At the ωB97M-V/C-PCM//B3LYP-D4 level, Si-Si scission by OH⁻(aq) (Si model cluster: Si(OH)$_3$-SiH$_2$SiH$_3$) (3 added explicit waters, c(etchant) = 1 mol/L, along the associative path) (remark: this method missed its lab check) shows a Gibbs free energy of the reactant complex relative to the separated reactants at 25 °C of -19.2 kJ/mol, a G(TS1) − G(separated reactants) for Si–O formation at 25 °C of 26.7 kJ/mol, a Gibbs free energy of the first intermediate (adduct) relative to the separated reactants at 25 °C of 4.9 kJ/mol, a relative Gibbs energy of TS2 (Si-Si cleavage, 25 °C, separated reactants = 0) of 4.7 kJ/mol, a ΔG(separated reactants → Int2) at 25 °C, with the bond cleaved and a new substituent on the central atom of -42.5 kJ/mol and a free energy of the H-transfer transition state TS3 relative to the isolated reactants at 25 °C of -29.4 kJ/mol.
At the LAK on r²SCAN geometries level, a Zn atom (neighbours O at 1.93, 1.99, 2.00, 2.18 and 2.33 Å; nearest metal Ga at 2.97 Å; 5.13 Å from the defect) at an O vacancy (charge +1; the missing O was bonded to 3 Ga; nearest metals Ga at 1.9 Å, Ga at 2.1 Å, Ga at 2.9 Å, Ga at 3.0 Å and Zn at 3.5 Å) in amorphous gallium-zinc oxide (5:1 Ga:Zn) (remark: not checked against measurements; a learned potential made the glass; the isotropic part lacks core polarization; this form is never the stable one in HSE06) shows an isotropic value of the ⁶⁷Zn hyperfine A tensor of 12.2 MHz, a ⁶⁷Zn hyperfine tensor eigenvalue closest to zero of 11.5 MHz, a ⁶⁷Zn hyperfine tensor eigenvalue of second-largest magnitude of 11.6 MHz and a principal ⁶⁷Zn HFCC (largest in magnitude) of 13.6 MHz.
At the optB88-vdW//rev-vdW-DF2 level, the reaction CoCl2* → CoCl* + Cl* on Co/Si-terminated CoSi(100) precovered with 13.7 Si per nm² (1.17 nm² cell) (remark: the same calculation in rev-vdW-DF2 missed its lab check on clean surfaces' barriers; the saddle has no imaginary mode on a rigid slab) shows a transition-state level on the energy profile, with the gas-phase reactant as zero of -3.56 eV and a ΔE$_{TS}$ relative to the clean surface (gas-phase reference for both) of -0.34 eV.
According to DD-RSH-CAM, I on Se's site in Zn4SeS3 (space group P-43m) (an ordered alloy) (remark: a charge may not be stable; a further charge may be stable; this method missed its lab check) has a highest stable charge state of 1 e and a lower limit of the stable charge states of -1 e.
At the DD-PBE0 level, one H atom captured in an O vacancy in a-AlSnZnO_x (Al:Sn:Zn = 1:2:4) (remark: a learned potential made the glass; not checked against measurements; leaves out levels buried in the valence band; some of its traps are shallow in r2SCAN, and may ionise in a larger cell) shows an inter-site standard deviation of the occupied defect-state Kohn-Sham eigenvalue, charge -1 of 0.25 eV.
At the RPBE//rev-vdW-DF2 level, splitting of adsorbed cyclo[CH(SiH)CHCHCHCH] into adsorbed Cp and adsorbed SiH on the Si-terminated (110) facet of Mo$_5$Si$_3$ shows an intrinsic activation energy of the surface step, from the adsorbed reactant of 1.09 eV.
According to G0W0@ωB97X-D3(BJ)//ωB97X-D3(BJ), gaseous 1,4-C6H4F2 (name: 1,4-difluorobenzene) has an electron binding energy of occupied level 7, numbered downward from the highest with degenerate levels taken together of 15.7 eV, an electron binding energy of occupied level 8, numbered downward from the highest with degenerate levels taken together of 16.0 eV, an electron binding energy of occupied level 9, numbered downward from the highest with degenerate levels taken together of 16.4 eV, an electron binding energy of occupied level 10, numbered downward from the highest with degenerate levels taken together of 16.5 eV, an electron binding energy of occupied level 11, numbered downward from the highest with degenerate levels taken together of 17.6 eV and an electron binding energy of occupied level 12, numbered downward from the highest with degenerate levels taken together of 18.4 eV.
According to RPBE, diffusion of the pair of substitutional Mn and a vacancy on Ni sites along the (110) twin boundary in MnP-type NiSi (remark: not checked against measurements) has an energy barrier to migration along [001] of 1.79 eV, an energy barrier to migration along [1-10] of 1.79 eV, a lowest-direction migration energy relative to bulk of -0.44 eV and a migration barrier in the easiest direction minus the bulk's, plus the segregation energy of -0.91 eV.
According to detailed balance with unit sticking on rev-vdW-DF2, Rh(acac)3* on the Rh(100) surface (acac: acetylacetonate) (remark: this method missed its lab check on binding energies) has a lg(k$_{des}$/s⁻¹) at T = 200 °C of -9.2, a lg(k$_{des}$/s⁻¹) at T = 300 °C of -3.7 and a lg(k$_{des}$/s⁻¹) at T = 400 °C of 0.0.
According to ωB97X-D3(BJ), the reactant complex (RC) of the protolysis Ta(OH)I$_4$(g) + H$_2$O(g) → Ta(OH)$_2$I$_3$(g) + HI(g) (calculated as a singlet) has a d(H–I) for the bond formed by the reaction of 2.90 Å and a MBO of the H–I bond that forms in the reaction of 0.00.
At the r2SCAN level, an In atom (bonded to 5 O; to 6 O without the defect; 2.39 Å from the defect) at an O vacancy (charge 0; the missing O was bonded to 2 In and 1 Ga; nearest metals Ga at 1.5 Å, In at 1.9 Å, In at 2.4 Å, In at 3.2 Å and Ga at 3.3 Å) in amorphous indium-gallium oxide (2:1 In:Ga) (remark: such values missed their lab check, which had only other elements; a learned potential made the glass) shows a QCC C_Q for In-115 of 159 MHz and an asymmetry parameter η of the electric field gradient tensor of 0.53.
At the PBEsol on HSE06 geometries level, Se on P's site next to a vacancy of In in zinc-blende InP (space group F-43m) (charge -1, spin 1/2, about Cs symmetry, nucleus: In with 4 P at 2.54 to 2.57 Å, 2.55 Å from the atom with the most spin, mean of 2 alike) shows a site spin magnetisation (Voronoi-cell integration) of 0.008 electrons.